Calculated properties

Crystal; Symmetry; System; Functional; Remark; Equilibrium E_a for Pd-vacancy-assisted diffusion from the ground-state site, Pd-rich [eV]; Equilibrium activation energy Q for diffusion via Pd vacancies in the Si-rich limit, measured from its lowest-energy site [eV]
Pd2 Si1; P-62m, #189; Ir dissolved, chemical-potential range limited by precipitation of the pure elements or by vacancies forming spontaneously, without other compounds as competing phases; optB86b-vdW on r²SCAN geometries; the same calculation in r2SCAN missed its lab check; 2.87; 1.86